Computed values

Crystal	Space group	System	Theory	Remark	Result
MgY2Pd3	P4/mmm	-	DFT (LDA)	doubtful: the k-mesh, or the interpolation on it, may be too coarse	density of states within about 0.2 eV of the Fermi energy 0.480 states/eV per atom
tetragonal SnNi4Sb	P4mm, no. 99	+1.5% [001]/[110] shear strain	MS-PBEl	-	density of states within about 0.2 eV of the Fermi energy 0.674 states/eV per atom
C15 Pt2Ca	-	with the lattice vectors of CaRh2	DFT (r2SCAN)	-	density of states within about 0.2 eV of the Fermi energy 0.666 states/eV per atom
hexagonal MoNbN2	P-6m2, no. 187	-	GW (G0W0@PBEsol)	-	density of states within about 0.2 eV of the Fermi energy 0.435 states/eV per atom; average v_F 4.998 10⁵ m/s
CoAl2Si2	C2/m	-	hybrid DFT (HSE06)	-	density of states within about 0.2 eV of the Fermi energy 0.214 states/eV per atom
tetragonal PtCoTi6	I4/mmm, no. 139	+2% (001) biaxial strain	DFT (LDA)	doubtful: the average over energy may be far from the value at the Fermi level itself, and can even change the other way	density of states within about 0.2 eV of the Fermi energy 1.311 states/eV per atom
orthorhombic NiPd3Ti2Ge3	Amm2, no. 38	-	LAK	-	density of states within about 0.2 eV of the Fermi energy 0.841 states/eV per atom
Ga4AlN2As3	R3m	-1% uniaxial strain along [1-100]	DFT (PBEsol)	-	density of states within about 0.2 eV of the Fermi energy 0.071 states/eV per atom; strain energy 0.553 meV per atom; stress along the uniaxial loading direction (positive for tension) -1.027 GPa
tetragonal InIr2Ti2	P4/mbm, no. 127	-	WC	-	density of states within about 0.2 eV of the Fermi energy 0.685 states/eV per atom
hexagonal GaRe2C	P6_3/mmc, no. 194	-	DFT (PBEsol)	-	density of states within about 0.2 eV of the Fermi energy 0.802 states/eV per atom
rhombohedral NbSrSb2	R-3m, no. 166	-	MS2	-	density of states within about 0.2 eV of the Fermi energy 0.677 states/eV per atom; average v_F 3.142 10⁵ m/s
rhombohedral Sc2SbSe	R-3m, no. 166	-2.4% (11-20) biaxial strain	DFT (PBEsol)	-	density of states within about 0.2 eV of the Fermi energy 0.474 states/eV per atom; average v_F 4.910 10⁵ m/s; strain energy 12.66 meV per atom; direction-averaged in-plane stress σ_ip (positive for tension) -3.996 GPa
RuNi3Co2	P3m1	-	DFT (PBEsol)	-	density of states within about 0.2 eV of the Fermi energy 1.466 states/eV per atom; spin polarisation in the vicinity of the Fermi level -46.54 %; max. atomic spin moment m_s 1.656 μB
Hf4Si2GeZn	P-6m2	-	HISS	-	density of states within about 0.2 eV of the Fermi energy 0.478 states/eV per atom
trigonal Ge3S2Te4	P3m1, no. 156	-1% (0001) biaxial strain	MVS	-	density of states within about 0.2 eV of the Fermi energy 0.518 states/eV per atom
orthorhombic AlLi2Ba	Cmcm, no. 63	-	DFT (LDA)	-	density of states within about 0.2 eV of the Fermi energy 0.780 states/eV per atom
orthorhombic CrMo6V	Cmmm, no. 65	-	DFT (PBEsol)	-	density of states within about 0.2 eV of the Fermi energy 0.615 states/eV per atom; Voigt–Reuss–Hill shear modulus 121.5 GPa; E_VRH 316.9 GPa; isotropic Poisson ratio (VRH) 0.304; longitudinal sound velocity v_l (polycrystalline) 6.676 km/s; transverse acoustic velocity v_T in polycrystalline form 3.543 km/s
tetragonal SbSO	I4/mmm, no. 139	at p = 6 GPa	DFT (PBEsol)	-	density of states within about 0.2 eV of the Fermi energy 0.109 states/eV per atom
tetragonal Pd6IrCr	P4/mmm, no. 123	-	DFT (PBEsol)	doubtful	density of states within about 0.2 eV of the Fermi energy 1.399 states/eV per atom; spin polarisation in the vicinity of the Fermi level 21.34 %; max. atomic spin moment m_s 2.950 μB
CrRh5	P4/mmm	+1.2% uniaxial strain along [100]	MS-B86bl	-	density of states within about 0.2 eV of the Fermi energy 1.065 states/eV per atom; strain energy 2.613 meV per atom; stress along the uniaxial loading direction (positive for tension) 5.523 GPa
orthorhombic In2B2As3Sb	Fmm2, no. 42	at p = 0.5 GPa	DFT (LDA)	-	density of states within about 0.2 eV of the Fermi energy 0.056 states/eV per atom
Au4B	R-3m	-2.4% biaxial strain in the (0001) plane, other dimensions held	DFT (LDA)	-	density of states within about 0.2 eV of the Fermi energy 0.339 states/eV per atom
tetragonal RuGe2	P4/mmm, no. 123	with the lattice vectors of RuSi2	DFT (PBEsol)	-	density of states within about 0.2 eV of the Fermi energy 0.310 states/eV per atom; Voigt–Reuss–Hill shear modulus 75.49 GPa; E_VRH 206.1 GPa; elastic tensor component C11 417.6 GPa; elastic tensor component C12 127.9 GPa; elastic tensor component C13 174.3 GPa
orthorhombic NiPtCo2	Pmma, no. 51	at p = 8 GPa	DFT (r2SCAN)	-	density of states within about 0.2 eV of the Fermi energy 0.781 states/eV per atom; spin polarisation in the vicinity of the Fermi level -61.80 %; max. atomic spin moment m_s 1.940 μB
orthorhombic NiScC2	Amm2, no. 38	-	DFT (r2SCAN)	-	density of states within about 0.2 eV of the Fermi energy 0.305 states/eV per atom; average v_F 3.350 10⁵ m/s; Voigt–Reuss–Hill shear modulus 104.2 GPa; E_VRH 262.6 GPa; isotropic Poisson ratio (VRH) 0.260; longitudinal sound velocity v_l (polycrystalline) 8.006 km/s
orthorhombic PtRhMo2	Cmmm, no. 65	+4.5% [100]/[010] shear strain	DFT (LDA)	-	density of states within about 0.2 eV of the Fermi energy 0.737 states/eV per atom; average v_F 4.651 10⁵ m/s; strain energy 19.48 meV per atom; shearing stress 9.633 GPa
Nb2AlN	P63/mmc	-2.4% biaxial strain in the (10-10) plane	DFT (PBEsol)	-	density of states within about 0.2 eV of the Fermi energy 0.345 states/eV per atom; strain energy 18.80 meV per atom; direction-averaged in-plane stress σ_ip (positive for tension) -8.549 GPa
hexagonal InTi4C2O	P-6m2, no. 187	-	OFR2	-	density of states within about 0.2 eV of the Fermi energy 0.375 states/eV per atom
orthorhombic Ag5Cr	Cmmm, no. 65	-	MS-PBEl	-	density of states within about 0.2 eV of the Fermi energy 0.305 states/eV per atom; spin polarisation in the vicinity of the Fermi level -10.00 %; max. atomic spin moment m_s 3.947 μB
trigonal Y2AsSb	P3m1, no. 156	-	SOGGA	-	density of states within about 0.2 eV of the Fermi energy 0.189 states/eV per atom
La4Ag3Au	P4/mmm	at 1 GPa	hybrid DFT (HSE06)	-	density of states within about 0.2 eV of the Fermi energy 0.596 states/eV per atom
trigonal W2TiTa3C3	P3m1, no. 156	-	BEEF-vdW	-	density of states within about 0.2 eV of the Fermi energy 0.500 states/eV per atom